Crystal & Space group & System & Functional & Remark & Result \\
\hline
Y3HgS & Pnma & - & anisotropic Eliashberg theory in r2SCAN & - & superconducting transition temperature from anisotropic Eliashberg theory with the r2SCAN functional 0.0 K \\
monoclinic BiCaCl$_6$K & P2$_1$, #4 & - & HSE & - & calculated lowest direct bandgap 5.03 eV; ρ$_{calc}$ 2.91 g/cm3; formation energy ΔE$_{cp}$ relative to the most competing phases 37 meV atom⁻¹ \\
trigonal CuSb$_3$Sn$_2$(01$\bar{1}$3) surface & P3m1, #156 & - & r2SCAN+rVV10 & perhaps lowered by a distortion & surface energy 0.48 J/m² \\
tetragonal Hf$_4$N$_3$ & I4/mmm, #139 & - & r²SCAN & - & net magnetization 0.00 Bohr magnetons per atom \\
cubic GaLi$_2$Pt & F$\bar{4}$3m, #216 & - & r²SCAN & - & K$_0$ 92 GPa \\
orthorhombic Co$_2$CuGe$_2$(001) surface & Pnma, #62 & - & r²SCAN & - & surface energy 1.14 J/m² \\
monoclinic CrF$_5$Zn & C2/c, #15 & - & r2SCAN+U & - & ρ$_{calc}$ 4.15 g/cm3; formation energy ΔE$_{cp}$ relative to the most competing phases 48 meV atom⁻¹ \\
HfO2 & Pbcn & - & DD-r2SCANH with spin-orbit coupling & - & DD-r2SCANH minimum direct gap minus fundamental gap 0.04 eV \\
tetragonal MgP$_2$Sn & I$\bar{4}$2d, #122 & - & r2SCAN's bands fitted to HSE06's (with spin-orbit coupling) & - & E$_g$ used (HSE06+SOC) 2.24 eV \\
monoclinic RhTe$_2$Th$_3$ & C2/m, #12 & - & r2SCAN+rVV10 & - & net magnetization 0.00 Bohr magnetons per atom \\
GeSb3Se6 & R3 & - & r2SCAN+rVV10 & - & ρ$_{calc}$ 5.04 g/cm3; formation energy ΔE$_{cp}$ relative to the most competing phases 117 meV atom⁻¹; cohesive energy of the solid 3.03 eV/atom; total DOS at the Fermi energy 0.30 per eV per atom \\
orthorhombic BiIn$_2$Te$_3$ & Immm, #71 & - & r2SCAN+rVV10 & - & net transport spin polarization along the majority-spin direction 0.00 %; √⟨v_F²⟩ 6.74 10⁵ m/s; smallest principal plasma frequency 3.81 eV; ρ$_{0λ}$ 20.5 10⁻¹⁶ Ω m²; resistivity–mean free path product along the most favorable axis 16.8 10⁻¹⁶ Ω m²; ρλ along the worst axis 23.5 10⁻¹⁶ Ω m² \\
tetragonal B$_3$Mo$_5$(114) surface & I4/mcm, #140 & - & r²SCAN & - & surface energy 3.19 J/m² \\
Mn6Co5Ge & Cmmm & (132) surface & r²SCAN & - & surface energy 2.15 J/m² \\
CuAu-ordered GaAlN2 & P-4m2 & - & PBEsol, with HSE06's band energies & - & acoustic-mode share of the resistance to electron transport, to the nearest 5 percent 20 %; τ$_m$ (electrons) 160 fs; mobility of electrons along the most favourable axis, calculated with full matrix elements 1100 cm²/(V s); magnitude of the Seebeck coefficient at an electron concentration of 10¹⁸ cm⁻³ in that model 290 μV/K; electron density-of-states effective mass (HSE06) 0.28 m0; ab-plane electron mobility μ$_e$ for tetragonal, trigonal or hexagonal symmetry 1100 cm²/(V s) \\
triclinic Li$_4$Fe(As$_3$O$_9$)$_2$·4H$_2$O & P$\bar{1}$, #2 & - & r2SCAN+U & without scattering by spins & lattice thermal conductivity along the a axis at 300 K from the Boltzmann transport equation with r2SCAN+U 1.19 W/m-K; r2SCAN+U phonon thermal conductivity in the b direction at 300 K from the Boltzmann transport equation 1.32 W/m-K; r²SCAN+U Boltzmann transport lattice thermal conductivity κ$_{lat}$ along [001] at 300 K 1.22 W/m-K; lattice thermal conductivity along the most conductive direction at 300 K (BTE, r2SCAN+U) 1.42 W/m-K; average κ$_L$ at 300 K without isotope scattering (r2SCAN+U, phonon BTE) 1.26 W/m-K \\
Hf8C3N2 & C2/m & (20-1) surface & r²SCAN & - & surface energy 1.93 J/m² \\
monoclinic Li$_2$Pd$_3$Pt & C2/m, #12 & - & r²SCAN & - & heat of formation -0.37 eV/atom \\
hexagonal Lu$_5$Si$_3$ & P6$_3$/mcm, #193 & - & r²SCAN & - & modulus of rigidity 68 GPa; Young's modulus E 162 GPa \\
tetragonal As$_4$Mg$_2$SiSn & I$\bar{4}$, #82 & - & Boltzmann equation in r2SCAN+rVV10 & - & fraction of the phonon thermal conductivity carried by interband tunneling at 300 K (r2SCAN BTE) 0.43 %; anisotropy factor κ$_{lat}$(max)/κ$_{lat}$(min) at T = 300 K from the BTE with the r2SCAN meta-GGA 1.01; lattice thermal conductivity along the least conductive direction at 300 K (BTE, r2SCAN) 13.28 W/m-K; average phonon broadening relative to mode frequency at 300 K from the BTE with the r2SCAN functional 0.66 %; direction-averaged lattice thermal conductivity κ$_L$ at 300 K from dispersion-corrected r2SCAN 13.3 W/m-K \\
NiAs-type ScTe(10$\bar{1}$1) surface & P6$_3$/mmc, #194 & - & GGA-PBEsol & - & surface energy 0.87 J/m² \\
orthorhombic ClO$_4$Rb(110) surface & Pnma, #62 & - & r2SCAN+rVV10 & - & surface energy 0.27 J/m² \\
orthorhombic B$_4$Ru$_5$Sc$_2$ & Pbam, #55 & - & r²SCAN & - & net magnetization 0.00 Bohr magnetons per atom \\
rhombohedral Fe$_9$Lu$_2$Tm(11$\bar{2}$6) surface & R$\bar{3}$m, #166 & - & r²SCAN & - & surface energy 1.90 J/m² \\